Calculated properties

PBEsol gives ZnAlPS (R3m) a static permittivity of 9.9.
r2SCAN gives Zn2HgSTe2 (Imm2) (on the lattice of Cd2HgSTe2) (remark: without LO-TO splitting) a top optical phonon of 202 cm-1.